PbSe in Cmcm, #63, nanosheet, number of layers: 2 by rev-vdW-DF2 => CBM depth below vacuum 3.6 eV; vs measured: PbSe (Fm-3m): electron affinity = 4.2 eV
ferroelectric LiTaO3, (11-20) surface, film 7.8 angstroms in thickness by PBE => CBM depth below vacuum 3.9 eV